{"compound": "[MoOF2(OH)(H2O)2](aq) + HF(aq) = [MoOF3(H2O)2](aq) + H2O", "method": "PBE0-D3(BJ)/SMD//B3LYP-D4 with 12 explicit outer waters", "remark": "not checked against measurements, and ωB97M-V/SMD's mean absolute error on binding constants is 1.8 log units", "log K value for the reaction at 25 °C": 3.2}
{"compound": "AlN(10-10), with one NH2 on each top Al and one H on each top N, after adsorbing 2.2 HF per nm²", "system": "A = 0.93 nm² per surface cell", "method": "r2SCAN+rVV10", "number of severed backbonds in the slab cell": 0.0}
{"compound": "gallium dangling bond back-bonded to three nitrogen atoms near the interface of SiO2 on polar GaN faces", "system": "0.7 Å into the GaN from interface 1, the Ga face, (0001), of GaN against SiO2, total charge 0, reaction: Ga• + H2 → Ga-H + H", "method": "LC-ωPBE", "remark": "one path at one site in one model; the released atom ends up bonded, not free; more than one step, with one saddle converged; the reactants have a lower arrangement; not checked against measurements", "E_TS − E_IS [eV]": 0.62}
{"compound": "AlHI* → AlH* + I* on Al/Sc-terminated Al3Sc(111)", "method": "rev-vdW-DF2", "d_TS(Al-I), breaking bond [Å]": 3.13, "absolute value of the transition-state imaginary frequency, frozen slab [cm^-1]": 67, "net adsorbate charge at the transition state from Bader analysis [e]": -0.63, "ZPE correction to E_a,fwd [eV]": -0.04}
{"compound": "Σ17 (223)[1-10] symmetric tilt grain boundary in rock-salt TiC", "method": "r2SCAN + Landauer transport", "remark": "this method missed its lab check on pure metals' clean boundaries; a lower structure may exist; may not be converged", "area-normalized resistance [fΩ m²]": 11.7, "average electron reflection coefficient [%]": 79.5, "areal Landauer conductance [×10¹⁵ S/m²]": 0.06795}
{"compound": "dissociative electron capture by gaseous W(CO)(N2) to form the W(N2)⁻ anion and neutral CO", "method": "r2SCAN-D4//ωB97X-D3(BJ)", "remark": "not checked against measurements; a ground state's spin is unsure", "thermodynamic threshold (T = 0 K) [eV]": 0.80}
{"compound": "Pt3Ge", "space_group": "I4/mcm", "system": "r2SCAN structure", "method": "HSE06 + Boltzmann transport with a constant mean free path", "remark": "the same calculation in r2SCAN missed its lab check; the lattice has imaginary phonons at 295 K in one or more functionals", "weak-field ordinary Hall coefficient at 295 K with the magnetic field along the a axis [×10⁻¹⁰ m³/C]": 11.6, "R_H (ordinary, B → 0, B ∥ c, T = 295 K, negative if electron-like) [×10⁻¹⁰ m³/C]": -49.8, "direction-averaged ordinary low-field Hall coefficient R_H at 295 K (negative for electrons) [×10⁻¹⁰ m³/C]": -8.85}
{"compound": "MoO2I on O-precovered Mo(110) (10.7 O/nm²)", "system": "lateral cell area: 1.12 nm²", "method": "rev-vdW-DF2", "remark": "this method missed its lab check on clean surfaces; the layer rearranges into a higher form than its reference, and a lower one may exist; the layer has a lower arrangement that the search missed", "adsorption energy E_ads (negative = bound) [eV]": -4.22}
{"compound": "Al(CH3)3Cl on the mixed aluminum/iridium-terminated IrAl (110) surface", "method": "rev-vdW-DF2", "d_min(Al–Ir), adsorbate Al to surface Ir [Å]": 2.69, "minimum Al-Al bond length between adsorbate and surface [Å]": 3.02, "d_min(C–Ir), adsorbate C to surface Ir [Å]": 2.24, "d_min(C–Al), adsorbate C to surface Al [Å]": 2.47, "d_min(Cl–Ir), adsorbate Cl to surface Ir [Å]": 2.47, "longest intra-adsorbate Al-C bond length [Å]": 2.52}
{"compound": "VN", "space_group": "P-6m2", "system": "Ru on V's site", "method": "DFT (r2SCAN)", "Ru Bader charge [e]": 0.83, "atomic magnetic moment of ruthenium [Bohr magnetons]": 0.0, "relaxation volume [Å^3]": 1.9, "nearest Ru–N separation [Å]": 2.10, "nearest Ru–V separation [Å]": 2.65}
{"compound": "SiCl4 adsorbed on Si-terminated NiSi2(111) precovered with 2.6 Me-amd per nm²", "system": "1.54 nm² cell, Me-amd: N,N'-dimethylacetamidinate", "method": "r2SCAN+rVV10//rev-vdW-DF2", "remark": "the same calculation in rev-vdW-DF2 missed its lab check on clean surfaces", "adsorption energy E_ads (negative = bound) [eV]": -0.42}
{"compound": "(100)-oriented orthorhombic Hf0.5Zr0.5O2 on amorphous SiO2", "system": "Zr atom (bonded to 7 O at 1.97 to 2.67 Å; 2.6 Å from the defect's centre; 1.2 Å into the orthorhombic Hf0.5Zr0.5O2 from the interface) at interstitial H (charge +1; 0.4 Å into the orthorhombic Hf0.5Zr0.5O2 from the interface) in a stack", "method": "PBEsol ΔSCF on HSE06 geometries", "remark": "atoms' shifts narrowly missed their lab check; one small model of the interface; the alloy is an ordered stand-in", "core-level Zr 3d binding-energy shift (relative to the mean line inside the orthorhombic Hf0.5Zr0.5O2 without the defect) [eV]": 0.56, "initial-state part of the Zr 3d shift (relative to the mean line inside the orthorhombic Hf0.5Zr0.5O2 without the defect) [eV]": 0.41, "total minus initial-state Zr 3d binding-energy shift, both referenced to the average inside orthorhombic Hf0.5Zr0.5O2 without the defect [eV]": 0.15}
{"compound": "low-density a-InGaZnO4 (ρ = 5.24 g/cm³)", "system": "In atom (bonded to 5 O at 2.06 to 2.26 Å), defect-free, melt-quenched sample 1", "method": "DFT (r2SCAN)", "remark": "such values missed their lab check, which had only other elements; a learned potential made the glass", "¹¹⁵In NMR quadrupolar coupling parameter C_Q [MHz]": 259, "EFG asymmetry parameter η": 0.82}
{"compound": "wurtzite AlN with La on 8.33% of the cation sites, with the dopants filling whole columns along c", "system": "stress-free, Al44La4N48 cell", "method": "DFT-PBEsol", "ε_11^S (static, ⊥ c)": 10.17, "static dielectric constant along c at fixed strain": 11.02}
{"compound": "a-HfO2 with 6.7 F/nm²", "system": "reaction Hf* + 4 F* + 2 Ga(NMe2)3(g) → Hf vacancy + HfF2(NMe2)2(g) + 2 GaF(NMe2)2(g) at a top Hf atom (originally bonded to 5 F and 1 O), A = 1.19 nm² per surface cell", "method": "RPBE//r2SCAN+rVV10", "remark": "r2SCAN+rVV10 missed its lab check on which materials etch; one patch of a glass that a learned potential made; the surface is metastable, as it has a lower form", "ΔE_overall per atom removed [eV]": 2.13}
{"compound": "a single Ru adatom on two layers of pseudomorphic Cu on Ir(111)", "method": "r2SCAN+rVV10", "remark": "the adatom is metastable, as it's lower once it enters or rearranges the surface; it's partly embedded in the top layer; the added element's arrangement is assumed", "energy change upon incorporation by exchange with a surface atom [eV]": -0.776}
{"compound": "α-cristobalite SiO2(101) with 2.4 OSiMe3 and 2.4 OH per nm²", "system": "Sn atom (in C4H12N2Sn, which has no bond to the surface; bonded to 2 N) of reacted Sn(NMe2)4 (split into C4H12N2Sn (with no bond to the surface), C2H6N (on Si) and C3H9N (with CH3 from the slab, with no bond to the surface)), coverage 0.61 per nm²", "method": "HSE06 ΔSCF on r2SCAN+rVV10 geometries", "remark": "its lab check passed, but had no case like this; one of several forms of this termination; its calibration, in a metal, may not carry over; other products may be lower", "Sn 3d5/2 BE (vs. E_vac of the adsorbate-free surface, one-point calibration to experiment) [eV]": 490.11}
{"compound": "HI_ads + O_ads → OH_ads + I_ads on nickel-terminated δ-Ni2Si(100) (lattice constants b < a < c)", "method": "r2SCAN+rVV10//rev-vdW-DF2", "remark": "the same calculation in rev-vdW-DF2 missed its lab check", "activation energy relative to the separately adsorbed reactants [eV]": 0.05}
{"compound": "solid C16H48O2Si8 (SMILES C[Si](C)(C)O[Si]1(C)[Si](C)(C)[Si](C)(C)[Si](C)(O[Si](C)(C)C)[Si](C)(C)[Si]1(C)C)", "system": "molecular crystal, space group P21/c, 2 formula units per primitive cell", "method": "r2SCAN+rVV10//rev-vdW-DF2", "remark": "the same calculation in rev-vdW-DF2 missed its lab check on differences between like compounds", "sublimation energy excluding zero-point and thermal contributions [kJ/mol]": 131.9, "molar enthalpy of sublimation at T = 298 K, taken as the electronic sublimation energy minus 2RT [kJ/mol]": 126.9}
{"compound": "amorphous-phase SnO2", "system": "reaction Sn-O + HF → Sn-F + H-O of one molecule with one Sn-O bond, one bond chosen as representative, 2.25 Å long, coordination 6 O at the attacked Sn and 3 Sn at the leaving O, angles to the bond at that O 106° and 118°", "method": "PBE0-D3(BJ) on r2SCAN+rVV10 geometries", "remark": "a learned potential made the glass; the molecule splits at another bond first", "calculated HOMO–LUMO gap of the product cell at Γ [eV]": 3.11}
{"compound": "Al5Ba3", "space_group": "P6_3/mmc", "system": "cell and coordinates from the r²SCAN meta-GGA", "method": "r2SCAN+SOC", "ballistic conductance per unit area across the (0001) plane [×10¹⁵ S/m²]": 0.242, "ballistic conductance per unit area across the (10-10) plane [×10¹⁵ S/m²]": 0.185, "ballistic conductance per unit area across the (11-20) plane [×10¹⁵ S/m²]": 0.187, "ballistic conductance per unit area across the (10-11) plane [×10¹⁵ S/m²]": 0.206}
{"compound": "hydrogen-terminated silicon (100)-(2×1) with one hydrogen atom at each end of every dimer", "system": "band of the bend of SiH bonded to three Si (4 modes per cell) at the reacting site before the step Si-H* + MoO2Cl2 → Si-MoO2Cl* + HCl, A_cell = 1.2 nm²", "method": "r2SCAN+rVV10", "minimum harmonic wavenumber among the band's modes [cm^-1]": 613, "harmonic wave number of the uppermost mode in the band [cm^-1]": 621}
{"compound": "gallium nitride", "space_group": "P6_3mc", "system": "Al_Ga at an a-type edge threading dislocation, Burgers vector 1/3⟨11-20⟩, line along [0001], glide plane (1-100), core structure: 5/7 ring, one defect per 10.4 Å of line", "method": "DFT (r2SCAN)", "nearest-neighbor distance of Al in bulk, q = 0 [Å]": 1.89, "Löwdin charge of Al in the bulk, charge state 0 [e]": 1.11, "bulk defect relaxation volume (q = 0) [Å^3]": -2.0}
{"compound": "hydroxylated m-ZrO2(-111) slab carrying 4.5 bridging OH per nm²", "system": "reaction MoCl5 → MoCl4* + Cl*, 1.33 nm² supercell, gas pressure 10 Pa", "method": "transition-state theory on optB88-vdW//r2SCAN+rVV10", "remark": "r2SCAN+rVV10 missed its lab check on sticking probabilities; an unconfirmed saddle; includes a rearrangement of the surface; other bonds change too; the saddle may be that of another motion; with estimated vibrations", "Arrhenius E_a of the reaction from the adsorbed state at 250 °C [eV]": 0.31, "log10 of the first-order rate constant for reaction of the adsorbed species, in s⁻¹, at 250 °C": 10.0, "log₁₀ of the forward reaction rate per surface site (s⁻¹) at 250 °C, back reaction ignored": 4.1}
{"compound": "polar orthorhombic (Pca21) HfO2 with Ti on 9.38% of the cation sites", "system": "no applied stress, one quasirandom Hf29Ti3O64 supercell, single-domain homogeneous reversal, Pbcm-mediated, O crossing from one side of the cation planes to the other", "method": "r2SCAN+rVV10", "remark": "this method missed its lab check; real films switch at far lower fields", "forward-switching intrinsic E_c, from the steepest gradient of the energy–polarization path [MV/cm]": 15.8, "E_c,int from the path's maximum slope, backward direction [MV/cm]": 15.9}
{"compound": "loss of H⁺ from [P(OH)4]⁺ to give [PO(OH)3] in water", "method": "r2SCAN-D4/SMD//B3LYP-D4 with no outer waters and a literature proton hydration energy", "remark": "the same calculation in ωB97M-V/SMD missed its lab check; the method's mean absolute error on like measurements is 4.0 log units", "acid dissociation exponent at 25 °C": -10.7}
{"compound": "surface reaction RuF2* + H* ⟶ RuF* + HF* on the Ru(0001) slab", "method": "rev-vdW-DF2", "remark": "this method missed its lab check; a lower path, on which other bonds change too, may exist", "activation energy relative to the separately adsorbed reactants [eV]": 1.13}
{"compound": "bare NiAl(110)", "system": "reaction MoCl5 → MoCl4* + Cl*, 0.92 nm² cell, gas at 10 Pa", "method": "transition-state theory on rev-vdW-DF2//r2SCAN+rVV10", "remark": "this method missed its lab check on sticking probabilities; a higher saddle may lie on the way; an upper limit; no saddle was found", "base-10 logarithm of the per-site net rate in s⁻¹ at 150 °C, assuming no competing reactions": 4.2, "base-10 logarithm of the per-site net rate in s⁻¹ at 250 °C, assuming no competing reactions": 4.1, "base-10 logarithm of the per-site net rate in s⁻¹ at 350 °C, assuming no competing reactions": 4.1, "base-10 logarithm of the per-site net rate in s⁻¹ at 450 °C, assuming no competing reactions": 4.1}
{"compound": "reaction LiBr(g) + e⁻ → Li⁺(g) + Br⁻(g) + e⁻", "method": "r2SCAN-D4//ωB97X-D3(BJ)", "remark": "not checked against measurements", "thermodynamic threshold (T = 0 K) [eV]": 6.24}
{"compound": "HZO", "space_group": "Pc", "system": "point defect Ta_Hf, polar orthorhombic, layer-by-layer Hf/Zr ordering on (001), defect charge +1", "method": "DFT (r2SCAN)", "remark": "such values missed their lab check", "O 1s binding energy shift relative to defect-free bulk in the initial-state approximation (single atom 3.4 Å from the defect centre) [eV]": 0.14}
{"compound": "the gas-phase reaction Co(MeCp)(C2H4)2 + NH3 → Co(NH2)(C2H4)2 + MeCpH", "method": "ωB97M-V//PBE0-D3(BJ)", "remark": "not checked against measurements; unsure, as CCSD(T) disagrees", "molar enthalpy of reaction, Δ_rH_m, at 298 K [kJ/mol]": 118.7, "ΔG (298 K, 1 bar) [kJ/mol]": 95, "ΔG (500 K, 1 bar) [kJ/mol]": 78, "ΔG (700 K, 1 bar) [kJ/mol]": 62}
{"compound": "Ta at the Cu/β-Si3N4 coincidence phase boundary, (111) plane of Cu against (0001) plane of β-Si3N4", "system": "substitutional on Cu (0.7 Å from the interface plane, one solute per 0.50 nm²), 9:1 commensurate cells, misorientation 0°, Si3N4 strains -0.3% and -0.3%", "method": "DFT (r2SCAN)", "remark": "not checked against measurements; an idealized interface, with no sites tried inside the Si3N4", "E_seg relative to a substitutional site in bulk Cu (negative if bound) [eV]": -0.67}